{"compound": "Na3NbO8", "space_group": "No. 121", "system": "(001)-plane biaxial strain: -2%", "method": "DFT (PBE)", "calculated smallest direct gap [eV]": 2.811}
{"compound": "ZrSiC2", "space_group": "R3m", "method": "rSCAN", "calculated smallest direct gap [eV]": 1.263}